According to r²SCAN, Pt on Cu's site at the top of the slip by 1/2[1-10] on (110) in Cu (space group Fm-3m) (remark: not checked against measurements) has a segregation energy at the site closest to the fault plane (negative = bound) of 0.158 eV and an E_seg at the most stable site near the fault, negative for binding of 0.004 eV.
At the r2SCAN+rVV10 on rescaled rev-vdW-DF2 geometries level, Hf in place of one Si atom 3.1 Å below the Ni-terminated δ-Ni2Si(100) surface (axes b < a < c) (remark: the same calculation in rev-vdW-DF2 missed its lab check on pure metals; metastable, as a structure with a displaced host atom lies lower; reference state: metastable, as a structure with a displaced host atom lies lower) shows an impurity segregation energy, E(this site) − E(same site type 3.5 Å deep) of -0.10 eV.
According to HSE06 on r2SCAN geometries, substitutional S on the As sublattice at an anti-phase boundary on (110) in InAs (space group F-43m) (after shear displacement parallel to the boundary plane, starting from the ideal structure, defect charge q = +1) (remark: not checked against measurements; the reference site may not be converged) has a segregation energy at the site closest to the fault plane (negative = bound) of 0.501 eV and an E_seg at the most stable site near the fault, negative for binding of -0.075 eV.
According to RPBE on rescaled r2SCAN geometries (VASP), substitutional Ir solute on the Al site at a coherent (111) twin boundary in Al (space group Fm-3m) (remark: not checked against measurements) has a segregation energy at the site closest to the fault plane (negative = bound) of 0.008 eV and an E_seg at the most stable site near the fault, negative for binding of -0.027 eV.